DFT results

PET-OMat-S (machine-learned potential) predicts that Cs$_2$LiSb (space group No. 63) has a bulk modulus of 11 GPa.
r²SCAN gives Li$_2$ZnSiSe$_2$Te$_2$ (space group No. 5) a bulk modulus of 37 GPa.
GGA-PBEsol predicts that Pt$_2$Pd$_2$Sn (space group No. 12) has a bulk modulus of 212 GPa.
rVV10 gives Ca$_6$SO$_2$Cl$_6$ (space group No. 162) a bulk modulus of 31 GPa.
GFN1-xTB (tight binding) gives ordered AlP$_{0.5}$As$_{0.5}$ (space group No. 166) a bulk modulus of 88 GPa.
PET-MAD-S 1.6 (machine-learned potential) predicts that FrLiMgTe$_2$ (space group No. 119) has a bulk modulus of 19 GPa.
PET-OMat-S (machine-learned potential) gives Mg$_3$Pd$_2$Ag$_3$ (space group No. 189) a bulk modulus of 76 GPa.
PET-OMat-S (machine-learned potential) predicts that Fe$_2$PdAl$_2$B$_2$ (space group No. 65) has a bulk modulus of 184 GPa.
PET-OMAD-S (machine-learned potential) predicts that ordered Be$_2$Hf$_{0.25}$Zr$_{0.75}$ (space group No. 69) has a bulk modulus of 105 GPa.
r²SCAN predicts that CuAlTe2 (space group I-42d) has a bulk modulus of 56 GPa.
EAM (force field) predicts that CoNiCu$_6$ (space group No. 160) has a bulk modulus of 139 GPa.
r²SCAN predicts that MgGaAlSe$_2$STe (space group No. 1) has a bulk modulus of 38 GPa.
SevenNet-0 (machine-learned potential) gives HfZrTiNi$_4$As$_3$P (space group No. 6) a bulk modulus of 133 GPa.
PET-OMAD-S (machine-learned potential) predicts that ordered Ni$_3$Zn$_{0.5}$Cd$_{0.5}$O$_7$ (space group No. 146) has a bulk modulus of 101 GPa.
GGA-PBEsol gives Ag2Ga4As2SeS3 (space group C2) a bulk modulus of 67 GPa.
GGA-PBEsol predicts that PdAu$_{12}$In$_6$ (space group No. 148) has a bulk modulus of 105 GPa.